Computed values

gaseous SiCl3(NC4H8), NC4H8: pyrrolidino by PBE0-D3(BJ) → strongest IR band position (harmonic) 583 1/cm